When the reaction Si(OH)(OtBu)3 → C12H27O4Si* + H* (by O-H scission; Si(OH)(OtBu)3 = tris(tert-butoxy)(hydroxy)silane) at a full inhibitor layer of (dimethylamino)trimethylsilane (bound by SiMe3(NMe2) + H* → SiC3H9* + C2H7N; 2.8 per nm²), less one molecule per cell, on a-SiO2 (4.1 OH/nm²) (surface cell area 1.45 nm²) is calculated with r2SCAN+rVV10 (remark: one patch of a glass that a learned potential made; the slab has a lower form), the Bader partial charge on the reacting Si atom in the transition-state structure is 3.35 e and the Bader partial charge on the reacting H atom in the transition-state structure is 0.65 e. We ran r2SCAN+rVV10 on the reaction C8H18O3P* + H2 → OctPO3H2 + H* at a full inhibitor layer of octylphosphonic acid (bound by OctPO3H2 + NH2* → PC8H18O3* + NH3; 4.3 per nm²) on non-crystalline Si3N4 with 4.3 surface NH2 and 4.3 surface NH per square nanometer (surface cell area 1.16 nm²) (remark: one patch of a glass that a learned potential made; the slab has a lower form) and found that its Bader partial charge on the reacting Si atom in the transition-state structure is 3.20 e and its Bader partial charge on the reacting O atom in the transition-state structure is -1.50 e.